Calculated properties

Y₂NiF₈ (space group C2/m, #12)
functional: DFT (LDA)
calculated energy gap: 0.97 eV